With r2SCAN, we obtain for Zn2SbI (Pna21) an E_f of -0.3 eV/atom.